Calculated properties

r²SCAN+rVV10 run on bare Cu(111) surface, full inhibitor layer of butylsilane (bound by SiH3(nBu) → SiC4H11* + ½ H2), 1.48 nm² periodic slab, molecular surface concentration 6.1 nm⁻² (remark: this method missed its lab check on layers' densities and losses; a denser layer of further products may form) finished: mean per-molecule reaction energy (ΔE) = -1.10 eV, reaction energy for re-adsorption of the most weakly bound molecule = -1.26 eV
r²SCAN+rVV10//rev-vdW-DF2 run on reaction Hdmap* → dmap* + H* on Ni/Si-terminated NiSi(111), Hdmap: 1-dimethylamino-2-propanol, dmap: 1-dimethylamino-2-propoxide (remark: the same calculation in rev-vdW-DF2 missed its lab check) finished: activation energy (Ea) relative to the adsorbed reactant state = 0.38 eV, transition-state energy relative to the gas-phase reactant = -1.15 eV
LAK on r²SCAN geometries run on amorphous indium-gallium oxide (1:2 In:Ga), Ga atom (bonded to 6 O at 1.92 to 2.14 Å), quenched, defect-free, sample ID 1 (remark: such values missed their lab check; a learned potential made the glass) finished: ⁷¹Ga quadrupole coupling C_Q (eQV_zz/h) = -14.3 MHz
PBEsol run on a 5-atom Ir cluster on bare TiN(111), ending in Ti, lowest form found, unreacted with the surface (remark: the same calculation in r2SCAN+rVV10 missed its lab check; includes a change of the slab's own moment; a larger cell may hold a lower, longer shape; the slab's magnetism may be an artefact) finished: ΔE per atom relative to bulk metal = -0.34 eV, binding energy per atom relative to free atoms (positive = bound) = 8.72 eV, dissociation energy into adsorbed 3-atom and 2-atom clusters = 0.19 eV
B2GP-PLYP-D3(BJ)//ωB97X-D3(BJ) run on electron-induced heterolytic cleavage ReF4 → ReF3⁺ + F⁻ in the gas phase (remark: not checked against measurements) finished: thermodynamic threshold (T = 0 K) = 10.17 eV
optB88-vdW//rev-vdW-DF2 run on the reaction CH3N(CH)CH2* → CH3NCH2* + CH* on Al/Rh-terminated RhAl(110) (remark: not checked against measurements) finished: reaction energy with each species adsorbed separately = 0.36 eV
PBEsol on rescaled r²SCAN geometries run on orthorhombic TiSi2 (titanium disilicide) [Fddd], chlorine trapped by the titanium vacancy, Cl coordinated by 4 Ti and 6 Si, one Si displaced from its site onto the Ti sublattice, vacancy formation energy included, Cl from HCl with H2 as by-product, removed Ti referenced to elemental Ti (remark: not checked against measurements) finished: solution energy E_sol excluding zero-point energy = 5.57 eV, zero-point-corrected dissolution energy (zero-point term from r²SCAN) = 5.57 eV
r2SCAN run on bixbyite In2O3 [Ia-3], W on In's site next to a vacancy of In, in its lowest form at each charge (remark: not checked against measurements) finished: lowest principal elastic dipole moment at charge 0 (positive sign: defect expands the lattice) = -3.7 eV, second-largest principal component of the elastic dipole tensor for charge state 0 (positive if the defect expands the lattice) = -0.3 eV, elastic dipole tensor, max. principal value (q = 0, > 0 for expansion) = 1.8 eV
DD-r²SCAN run on m-hafnium oxide, Hf vacancy defect, total spin moment of 1 μB in the -1 charge state and 0 μB in the -2 charge state, with a metastable structure in the -1 charge state (remark: one charge is never the lowest (negative U)) finished: generalised configuration coordinate offset ΔQ between the -1 and -2 charge states = 4.27 amu^½ Å, maximum displacement of any atom between the q = -1 and q = -2 geometries = 0.34 Å
LDA run on BaTiO3 perovskite (2 Ta_Ti + 1 Ba vacancy per 8 f.u.), zero-stress geometry with Cm symmetry, lowest-energy atomic arrangement found, axes chosen so that apc ≤ bpc ≤ cpc (remark: the same calculation in PBEsol on the r2SCAN+rVV10 structure missed its lab check) finished: electronic dielectric constant along a = 6.06, ε∞ (E ∥ b) = 6.06, optical-frequency dielectric constant for E ∥ c = 5.89
r²SCAN+rVV10 on rev-vdW-DF2 geometries run on pristine Mo(110), ordered monolayer of the carboxylic acid C13H23F3O2 (R-COOH → RCOO* + ½ H2, R = 12,12,12-trifluorododecyl), 4.09 molecules/nm², 2 per cell (remark: not checked against measurements; a carboxylate has bent over, and binds through its carbon too) finished: energy of reaction per attached molecule starting from the unfunctionalised substrate and the gas (negative if downhill) = -3.48 eV
RPBE//rev-vdW-DF2 run on scission of C2H2* into CHC* and H* on Si-terminated MnP-type RhSi(011) (cell axes ordered b < a < c) (remark: not checked against measurements) finished: reaction energy with each species adsorbed separately = 0.77 eV
DD-PBE0 run on H interstitial in 5:1:6 (In:Ga:Zn) amorphous In-Ga-Zn oxide, 162-atom supercell, sample 1 (remark: a learned potential made the glass; not checked against measurements) finished: level depth EC − ε(+1/-1) with each charge at its own most stable site (charge -1 limited to the hydride form) = -0.83 eV, Ec − E(+1/-1), lowest-energy site for each charge state = -0.58 eV
r2SCAN run on an extra Ir atom in amorphous WSi2, relaxed from the largest voids, mean over sites (remark: a learned potential made the glass) finished: QB(Ir) at the TS of the lowest-Ea hop = -1.60 e, volume enclosed by the zero-flux surfaces around Ir at the lowest-barrier hop's saddle point = 20.4 Å^3, atomic magnetic moment of Ir at the saddle of the minimum-barrier hop = 0.0 μ_B, nearest-neighbor distance of Ir at the saddle point of the lowest-barrier hop = 2.33 Å
rev-vdW-DF2//r²SCAN+rVV10 run on amorphous SiO2 with 4.1×10¹⁴ OH/cm², reaction [C2H3O2]* + Hf(NO3)4 → NO3* + [C2H3O2]Hf(NO3)3 at a full inhibitor layer of acetic acid (bound by AcOH + OH* → C2H3O2* + H2O; 3.4 per nm²), less one molecule per cell,, surface cell area 1.45 nm² (remark: not checked against measurements; one patch of a glass that a learned potential made; the slab has a lower form) finished: transition-state energy relative to the separated reactants = 0.86 eV, Ea from the adsorbed state = 2.07 eV, energy change of reaction from isolated reactants to adsorbed products = -0.26 eV, net reaction energy with reactants and products at infinite separation = 0.12 eV
r2SCAN run on O interstitial in amorphous In-Ga-O (In:Ga = 2:1), peroxide site, bond lengths at q = 0: O(1)–Ga 1.90 Å, O(1)–In 2.28 Å, O(2)–Ga 1.89 Å, O(2)–In 2.48 Å (remark: a learned potential made the glass; not checked against measurements, and a related check on crystals missed; a single hole may be bound too weakly; one site in one model; a lower form of another sort isn't counted) finished: acceptor level (0/-1) below Ec = 0.47 eV, double acceptor level (-1/-2) below Ec = 0.71 eV, acceptor level (0/-1) above Ev = 0.94 eV, double acceptor level (-1/-2) above Ev = 0.70 eV
LC-ωPBE-D3(BJ)/SMD//B3LYP-D4 run on the aqueous cleavage of the Ga-As bond of Ga(OH)2(H2O)-AsH2 (a cluster model of GaAs) by OH⁻, 4 further explicit waters, etchant at 1 mol/L, hydrolysis (remark: this method missed its lab check; no saddle was found, so a constrained structure stands in for it; includes the metal's uptake of water; the metal may hold too few waters) finished: Gibbs free energy of the first transition state (Ga-O bond formation and Ga-As bond cleavage) relative to the separated reactants at 25 °C = 33.8 kJ/mol
HSE06 run on 4H-silicon carbide, Si vacancy defect next to an O dopant on a C site, 4H polytype, charge +1, spin 3/2, on the hexagonal site of C and the quasi-cubic site of Si, about Cs symmetry, nucleus: C with 4 Si at 1.86 to 1.95 Å, 3.12 Å from the atom with the most spin (remark: a state with opposed spins is lower; not HSE06's ground state) finished: isotropic HFCC for ¹³C = 11.2 MHz, dipolar part of the ¹³C hyperfine interaction, (A∥ − A_iso)/2 = -0.88 MHz, ∫(ρ↑ − ρ↓) dV over the atom's Voronoi cell = 0.046 electrons, s-orbital spin population in the atom's PAW sphere = 0.005 electrons, local p-channel spin population (PAW-sphere projection) = 0.026 electrons
r2SCAN run on Cl_O in orthorhombic Hf0.5Zr0.5O2 between TiN(111) electrodes with 5.6 extra O per nm², mixed Hf/Ti site (2 Hf, 3 Ti), 1.5 Å from the electrode's outermost plane at interface 1, 6.3×10¹³ cm⁻² (remark: one site in one model; not checked against measurements) finished: defect formation energy for electrons exchanged with the electrode Fermi level, with respect to Cl2 and O2 molecules = 5.41 eV
r2SCAN run on OH/H-terminated Si(100)-(2×1) (one of each per dimer, all OH on the same side of the row) after replacement of 2.5 OH per nm² by Cl, recoil ejection of Cl from the surface, primary knock-on atom Cl, 0.16 Å deeper than the outermost atom, 1 Cl–Si bond to the slab, directed along the normal toward vacuum, 1.18 nm² cell, 0 K (remark: this method missed its lab check on differences between elements' cohesive energies) finished: E_removal (neutral Cl to infinite separation, unrelaxed) = 4.11 eV
B2GP-PLYP-D3(BJ)//ωB97X-D3(BJ) run on the gas-phase ion-pair formation e⁻ + SnH3(NHtBu) → SnH3⁻ + NHtBu⁺ (rearranged) + e⁻ (remark: not checked against measurements) finished: thermodynamic threshold (T = 0 K) = 6.02 eV
r²SCAN+rVV10 run on free-standing (001) slab of polar orthorhombic (Pca21) HfO2 with 6 cation layers, polar axis c, 1×2 cell, with 2 × (OH⁻ added on the positive face and H⁺ added on the negative face), doped with 1 Al for Hf and 1 interstitial H per 52 Å² cell, dopants in the middle layers (remark: not checked against measurements) finished: reaction energy for Al doping that consumes corundum and H2O and yields monoclinic HfO2 = 0.581 eV per Al
ωB97M-V//PBE0-D3(BJ) run on gas-phase reaction TiCl3(OAc) → TiCl3 + OAc (remark: not checked against measurements) finished: reaction enthalpy for bond cleavage at 298 K = 376.6 kJ/mol, reaction Gibbs free energy at 298 K and 1 bar = 323 kJ/mol, reaction Gibbs free energy at 500 K and 1 bar = 285 kJ/mol, reaction Gibbs free energy at 700 K and 1 bar = 248 kJ/mol
ωB97X-D3(BJ) run on gaseous PH(tBu), name: (tert-butyl)hydridophosphorus finished: ZPE correction = 3.545 eV
PBEsol on r²SCAN+rVV10 geometries run on Zn_Al at the 180° domain wall parallel to (21-30) in hexagonal wurtzite AlN, IDB*, kink density 1 per 2.5 cells, wall displacement via kink migration, charge -1, wall coverage one defect per 82 Å² (remark: not checked against measurements) finished: clean-wall barrier for an equal wall area = 0.940 eV
B2GP-PLYP-D3(BJ)//ωB97X-D3(BJ) run on TaS + S⁺ + 2e⁻ channel in the electron ionization of gas-phase TaS2 (remark: not checked against measurements; a ground state's spin is unsure) finished: thermodynamic threshold (T = 0 K) = 15.66 eV
HSE06 on r²SCAN geometries run on low-density a-InGaZnO4 model with ρ = 5.53 g·cm⁻³, O atom (bonded to 2 In, 1 Ga and 1 Zn; 3.49 Å from the defect) at an O vacancy holding one H (charge +1; as H on metal; the missing O was bonded to 3 In and 1 Ga; nearest metals Ga at 1.9 Å, In at 2.2 Å, In at 2.4 Å, In at 2.6 Å and Zn at 3.3 Å) (remark: such values missed their lab check; a learned potential made the glass; includes a lasting rearrangement of the glass) finished: oxygen-17 quadrupolar coupling C_Q = 2.02 MHz
scalar-relativistic r²SCAN run on neutral Co atom interacting with a neutral Cd atom in vacuum, lowest electronic state found, interaction energy divided by the bare nuclear Coulomb repulsion (remark: not checked against measurements) finished: φ(r = 0.7 Å) = 0.0223, φ(r = 0.8 Å) = 0.0152, φ(r = 0.9 Å) = 0.0108
r2SCAN run on amorphous In-Ga-Zn oxide (In:Ga:Zn = 2:2:1), O atom (bonded to 3 Ga at 1.82 to 2.16 Å), defect-free, quenched sample 7 (remark: such values missed their lab check; a learned potential made the glass) finished: oxygen-17 quadrupolar coupling C_Q = 4.76 MHz, EFG asymmetry parameter η = 0.76
scalar-relativistic CCSD(T) run on neutral Zn atom interacting with a neutral Se atom in vacuum, lowest potential curve found, separated-atom asymptote set to zero (remark: not checked against measurements) finished: interatomic potential energy U(r) at r = 1.4 Å = 15.30 eV, interatomic potential energy U(r) at r = 1.5 Å = 9.052 eV, interatomic potential energy U(r) at r = 1.6 Å = 4.982 eV, interatomic potential energy U(r) at r = 1.8 Å = 0.731 eV, interatomic potential energy U(r) at r = 2 Å = -0.760 eV, interatomic potential energy U(r) at r = 2.2 Å = -1.015 eV
harmonic transition-state theory on r²SCAN+rVV10//rev-vdW-DF2 run on the reaction SiI3N(C(CH3)(NCH3))(CH3)* → SiI2N(C(CH3)(NCH3))(CH3)* + I* on Si-terminated IrSi(011) (axes b < a < c) (remark: the same calculation in rev-vdW-DF2 missed its lab check on barriers) finished: log10 of the reverse rate constant in s⁻¹ at 300 °C, per site at unit coverages = -11.6, log10 of the reactive uptake coefficient per gas-surface collision at T = 300 °C = 0.0
r2SCAN run on amorphous In-Ga-Zn-O (In:Ga:Zn = 1:3:6), In atom (neighbours O at 2.06, 2.11, 2.27, 2.30 and 2.54 Å; H at 2.04 Å; nearest metal Ga at 3.21 Å; 1.82 Å from the defect) at an O vacancy holding one H (charge +1; as H on metal; the missing O was bonded to 2 In, 1 Ga and 1 Zn; nearest metals In at 1.8 Å, Zn at 2.2 Å, Ga at 2.2 Å, In at 2.5 Å and Zn at 3.4 Å) (remark: not checked against measurements; a learned potential made the glass; includes a lasting rearrangement of the glass; without the cell's charged background, about 0.2 eV higher per unit of positive charge; with the core hole its sign may differ) finished: In 1s BE shift (initial state only) vs. mean In BE of the defect-free film = 0.52 eV, initial-state chemical shift of the In 1s XPS binding energy from the same atom's defect-free value = 0.07 eV